orthorhombic La2PbSi2 (space group Cmmm, No. 65) by Eliashberg theory (on r²SCAN's linear response, with PBEsol's spin-orbit correction) → twice the first moment of the Eliashberg function α²F(ω) 146 meV², Allen-Dynes logarithmic average frequency ω_ln (r2SCAN, any SOC correction included) 10.5 meV
rhombohedral PtIrTe3 (space group R-3m, No. 166) by Eliashberg theory (on r²SCAN's linear response, with PBEsol's spin-orbit correction) → twice the first moment of the Eliashberg function α²F(ω) 96.8 meV², Allen-Dynes logarithmic average frequency ω_ln (r2SCAN, any SOC correction included) 10.0 meV
trigonal Pb2La4I3 (space group P-3m1, No. 164) by DFT-r2SCAN → twice the first moment of the Eliashberg function α²F(ω) 28.6 meV², Allen-Dynes logarithmic average frequency ω_ln calculated with the r2SCAN functional 8.9 meV
orthorhombic platinum monogermanide by DFT-r2SCAN → twice the first moment of the Eliashberg function α²F(ω) 62.2 meV², Allen-Dynes logarithmic average frequency ω_ln calculated with the r2SCAN functional 10.6 meV
tetragonal Ba2Tl (space group I4/mmm, No. 139) by Eliashberg theory (on r²SCAN's linear response, with PBEsol's spin-orbit correction) → twice the first moment of the Eliashberg function α²F(ω) 15.6 meV², Allen-Dynes logarithmic average frequency ω_ln (r2SCAN, any SOC correction included) 4.7 meV
Pt7CdSb2 (space group I4/mmm) by DFT-r2SCAN → twice the first moment of the Eliashberg function α²F(ω) 41.7 meV², Allen-Dynes logarithmic average frequency ω_ln calculated with the r2SCAN functional 9.8 meV
cubic gold diantimonide (AuSb2) (space group Pa-3, No. 205) by Eliashberg theory (on r²SCAN's linear response, with PBEsol's spin-orbit correction) → twice the first moment of the Eliashberg function α²F(ω) 48.4 meV², Allen-Dynes logarithmic average frequency ω_ln (r2SCAN, any SOC correction included) 8.5 meV
monoclinic LaMg11Rh (space group C2/m, No. 12) by DFT-r2SCAN → twice the first moment of the Eliashberg function α²F(ω) 115 meV², Allen-Dynes logarithmic average frequency ω_ln (r2SCAN, any SOC correction included) 14.6 meV